DFT results

1. ordered Hf0.25Zr0.75N (Pmmm): optPBE-vdW DOS within ~0.2 eV of EF 0.331 states/eV per atom
2. LuAuSi (P63mc): MACE-MPA-0 (machine-learned potential) bulk modulus 97 GPa